DFT results

N7 Sc5 Y2 (C2/m, no. 12) by GGA-PBEsol -> formation energy -1.98 eV per atom
Se3 Te1 Zn4 (P-43m, no. 215) by GGA-PBEsol -> formation energy -0.58 eV per atom
NbW2Si6 (C2/m) by GGA-PBEsol (remark: doubtful: it includes the strain energy of another functional's geometry) -> formation energy -0.49 eV per atom
Ag5 Cu1 Sn2 (Pm, no. 6) by optB86b-vdW (remark: doubtful: it includes the strain energy of another functional's geometry) -> formation energy -0.01 eV per atom